Computed values

At the r2SCAN, harmonic level, Sc3ZrN4 (space group Pm-3m) (element: Zr) shows a root-mean-square displacement of Zr along one axis at 298 K by r2SCAN of 0.05 Å.